DFT results

amorphous Al2O3 with 7.2 OH/nm², reaction O-H* + SiMe3(NMe2) → O-SiMe3* + HNMe2 (SiMe3(NMe2) = (dimethylamino)trimethylsilane), in-plane cell area 1.11 nm² by optB88-vdW//r2SCAN+rVV10 (remark: not checked against measurements; one patch of a glass that a learned potential made; the gaseous product is hardly bound there; the slab has a lower form) -> reaction energy to the adsorbed products, relative to the separated reactants -0.52 eV
the reaction NHN* → NH* + N* on Ru(10-11) by RPBE//rev-vdW-DF2 (remark: not checked against measurements) -> ΔE_rxn (species adsorbed separately) -1.59 eV
F atom transfer from adsorbed SiF2CH3 to the Si-terminated C54-TiSi2(111) surface, leaving SiFCH3* by rev-vdW-DF2 (remark: not checked against measurements) -> ΔE_rxn (species adsorbed separately) 0.26 eV
the reaction BH3* + F* → BH2* + HF* on Mo(321) by optB88-vdW//rev-vdW-DF2 (remark: not checked against measurements) -> ΔE_rxn (species adsorbed separately) 1.55 eV